Crystal, Space group, Method, Electronic permittivity in r2SCAN
CuVMo3S8, Pnma, "r2SCAN, on the structure from r2SCAN", 13.05